First-principles data

We ran HISS + one-dimensional multiphonon theory with HSE06 coupling on Pd on Si's site in diamond cubic Si (Fd-3m) (net spin 0 μB at charge 0 and 1 μB at charge -1) (remark: the spin is unsure; the carrier changes its orbital on the way; from an extrapolated curve; such values missed their lab check badly, and real capture can be far faster) and found that its direct multiphonon-emission cross section for conduction-band electron capture at 300 K, q = 0 is 1.6e-17 cm². We ran HISS + one-dimensional multiphonon theory with HSE06 coupling on a defect pair of an interstitial H atom and an interstitial H atom (Hᵢ–Hᵢ) in 4H-silicon carbide (net magnetization 1 μB (q = -1), 0 μB (q = -2)) (remark: one charge is never the lowest (negative U); the pair isn't bound at some charges; such values missed their lab check badly, and real capture can be far faster) and found that its direct multiphonon-emission cross section for conduction-band electron capture at 300 K, q = -1 is 9.1e-19 cm². We ran HSE06 + one-dimensional multiphonon theory on interstitial C in monoclinic HfO2 (P21/c) (net spin 1 μB at charge -3 and 0 μB at charge -4, in a metastable form at charge -3) (remark: one charge is never the lowest (negative U); the same atoms are lower as another defect; other routes probably dominate; the repulsion is overstated; depends on where the coupling is taken; such values missed their lab check badly, and real capture can be far faster) and found that its direct multiphonon-emission cross section for conduction-band electron capture at 300 K, q = -3 is 4.3e-22 cm², its direct multiphonon-emission cross section for conduction-band electron capture at 150 K, q = -3 is 6.7e-24 cm², its direct multiphonon-emission cross section for conduction-band electron capture at 450 K, q = -3 is 3e-21 cm², its direct multiphonon electron capture coefficient at 300 K for the defect in charge state -3 is 4e-15 cm³/s and its activation energy of the electron capture cross-section near 300 K, charge state -3 is 0.14 eV. When Al-site Rh (RhAl) in sapphire (alumina) (net magnetization 0 μB (q = 0), 1 μB (q = -1)) is calculated with r²SCAN + one-dimensional multiphonon theory with HSE06 coupling (remark: from an extrapolated curve; such values missed their lab check badly, and real capture can be far faster), the direct multiphonon-emission cross section for conduction-band electron capture at 300 K, q = 0 is 1.5e-16 cm². When a defect pair of a vacancy on the Zn sublattice and a vacancy on the O sublattice (VZn–VO) in InGaZnO₄ (IGZO) (P2/m, No. 10) (cation-ordered structure, O site coordinated by 2 Ga + 2 Zn (mean distance 1.99 Å), total magnetic moment 1 μB for q = +1 and 0 μB for q = 0) is calculated with HSE06 + one-dimensional multiphonon theory (remark: one charge is never the lowest (negative U); the carrier changes its orbital on the way; other routes probably dominate; depends on where the coupling is taken; such values missed their lab check badly, and real capture can be far faster), the direct multiphonon-emission cross section for conduction-band electron capture at 300 K, q = +1 is 1e-18 cm², the direct multiphonon-emission cross section for conduction-band electron capture at 150 K, q = +1 is 8.1e-20 cm², the direct multiphonon-emission cross section for conduction-band electron capture at 450 K, q = +1 is 7.4e-18 cm², the direct multiphonon electron capture coefficient at 300 K for the defect in charge state +1 is 2.3e-11 cm³/s and the activation energy of the electron capture cross-section near 300 K, charge state +1 is 0.12 eV. We ran DD-r²SCAN + one-dimensional multiphonon theory with HSE06 coupling on As on Ga's site in zinc-blende GaAs (F-43m) (net spin 0 μB at charge +2 and 1 μB at charge +1) (remark: other routes probably dominate; depends on where the coupling is taken; such values missed their lab check badly, and real capture can be far faster) and found that its hole capture cross-section σp at 300 K via direct multiphonon emission, defect charge q = +1 before capture is 4.7e-19 cm². When interstitial Ir in beta-Si3N4 (P63/m) (net spin 1 μB at charge -2 and 0 μB at charge -3, in a metastable form at charge -3) is calculated with HISS + one-dimensional multiphonon theory with HSE06 coupling (remark: one charge is never the lowest (negative U); the repulsion is overstated; such values missed their lab check badly, and real capture can be far faster), the direct multiphonon-emission cross section for conduction-band electron capture at 300 K, q = -2 is 2.9e-22 cm². When a defect pair of a vacancy on the Ga sublattice and Ga-site Sn (VGa–SnGa) in wurtzite gallium nitride (P6₃mc, No. 186) (net magnetization 3 μB (q = +1), 2 μB (q = 0)) is calculated with HSE06 + one-dimensional multiphonon theory (remark: the spin is unsure; from an extrapolated curve; depends on where the coupling is taken; such values missed their lab check badly, and real capture can be far faster), the hole capture cross-section σp at 300 K via direct multiphonon emission, defect charge q = 0 before capture is 3.3e-15 cm², the hole capture cross-section σp at 150 K via direct multiphonon emission, defect charge q = 0 before capture is 3.6e-15 cm², the hole capture cross-section σp at 450 K via direct multiphonon emission, defect charge q = 0 before capture is 3.2e-15 cm², the direct multiphonon rate coefficient for hole capture at T = 300 K into the defect with initial charge q = 0 is 3.3e-08 cm³/s and the activation energy of the hole capture cross section near 300 K for charge state 0 is 0.00 eV. We ran HISS + one-dimensional multiphonon theory with HSE06 coupling on Ga on Hf's site in HfZrO4 (Pc) (net spin 2 μB at charge +1 and 1 μB at charge 0, in a metastable form at charge +1) (remark: the same atoms are lower as another defect; the host also self-traps holes; near or past the s-wave limit, so it only shows fast capture; such values missed their lab check badly, and real capture can be far faster) and found that its hole capture cross-section σp at 300 K via direct multiphonon emission, defect charge q = 0 before capture is 2e-14 cm². We ran DD-r²SCAN + one-dimensional multiphonon theory with HSE06 coupling on a vacancy on the O sublattice (VO) in low quartz (silica) (net magnetization 0 μB (q = 0), 1 μB (q = -1)) (remark: the same atoms are lower as another defect; from an extrapolated curve; such values missed their lab check badly, and real capture can be far faster) and found that its direct multiphonon-emission cross section for conduction-band electron capture at 300 K, q = 0 is 1.9e-17 cm². When a substitutional Os impurity (OsGe) in diamond-cubic germanium (net magnetization 0 μB (q = 0), 1 μB (q = -1)) is calculated with HISS + one-dimensional multiphonon theory with HSE06 coupling (remark: from an extrapolated curve; such values missed their lab check badly, and real capture can be far faster), the direct multiphonon-emission cross section for conduction-band electron capture at 300 K, q = 0 is 1.7e-14 cm². We ran r²SCAN + one-dimensional multiphonon theory with HSE06 coupling on Ti-site Ag (AgTi) in rutile titanium dioxide (P4₂/mnm, No. 136) (net magnetization 0 μB (q = +1), 1 μB (q = 0)) (remark: the same atoms are lower as another defect; depends on the cell's size; the host also self-traps holes; other routes probably dominate; such values missed their lab check badly, and real capture can be far faster) and found that its hole capture cross-section σp at 300 K via direct multiphonon emission, defect charge q = 0 before capture is 2.7e-19 cm². When N-site Ge (GeN) in w-aluminum nitride (net magnetization 2 μB (q = +3), 3 μB (q = +2)) is calculated with r²SCAN + one-dimensional multiphonon theory with HSE06 coupling (remark: one charge is never the lowest (negative U); a lower electronic state was found; the repulsion is overstated; such values missed their lab check badly, and real capture can be far faster), the hole capture cross-section σp at 300 K via direct multiphonon emission, defect charge q = +2 before capture is 3.7e-22 cm². When a vacancy of O next to a vacancy of O in β-Ga2O3 (C2/m) (on the O site with 3 Ga neighbours at a mean 1.87 Å and the O site with 3 Ga neighbours at a mean 1.87 Å, net spin 1 μB at charge +1 and 0 μB at charge 0, in a metastable form at charge +1) is calculated with DD-r²SCAN + one-dimensional multiphonon theory with HSE06 coupling (remark: one charge is never the lowest (negative U); the host also self-traps holes; from an extrapolated curve; depends on where the coupling is taken; such values missed their lab check badly, and real capture can be far faster), the hole capture cross-section σp at 300 K via direct multiphonon emission, defect charge q = 0 before capture is 5.9e-20 cm². When B on Ge's site next to a vacancy of Si in zinc-blende SiGe (F-43m) (an ordered alloy, net spin 1 μB at charge 0 and 2 μB at charge -1) is calculated with DD-r²SCAN + one-dimensional multiphonon theory with HSE06 coupling (remark: the spin is unsure; from an extrapolated curve; other routes probably dominate; such values missed their lab check badly, and real capture can be far faster), the direct multiphonon-emission cross section for conduction-band electron capture at 300 K, q = 0 is 1.5e-24 cm². We ran HSE06 + one-dimensional multiphonon theory on a substitutional Ru impurity (RuC) in C (carbon) (Fd3̄m, No. 227) (net magnetization 0 μB (q = 0), 1 μB (q = -1)) (remark: from an extrapolated curve; such values missed their lab check badly, and real capture can be far faster) and found that its direct multiphonon-emission cross section for conduction-band electron capture at 300 K, q = 0 is 7.2e-15 cm², its direct multiphonon-emission cross section for conduction-band electron capture at 150 K, q = 0 is 9.5e-15 cm², its direct multiphonon-emission cross section for conduction-band electron capture at 450 K, q = 0 is 6e-15 cm², its direct multiphonon electron capture coefficient at 300 K for the defect in charge state 0 is 1.2e-07 cm³/s and its activation energy of the electron capture cross-section near 300 K, charge state 0 is -0.01 eV. We ran DD-r²SCAN + one-dimensional multiphonon theory with HSE06 coupling on Ga-site Ir (IrGa) in CuAu-I ordered InGaAs₂ (P4̄m2, No. 115) (net magnetization 0 μB (q = +2), 1 μB (q = +1)) (remark: such values missed their lab check badly, and real capture can be far faster) and found that its hole capture cross-section σp at 300 K via direct multiphonon emission, defect charge q = +1 before capture is 3.8e-15 cm². When N on O's site in wurtzite ZnO (P63mc) (net spin 1 μB at charge 0 and 0 μB at charge -1) is calculated with DD-r²SCAN + one-dimensional multiphonon theory with HSE06 coupling (remark: this level is far from its measurements; from an extrapolated curve; other routes probably dominate; near or past the s-wave limit, so it only shows fast capture; depends on where the coupling is taken; such values missed their lab check badly, and real capture can be far faster), the hole capture cross-section σp at 300 K via direct multiphonon emission, defect charge q = -1 before capture is 3.7e-19 cm².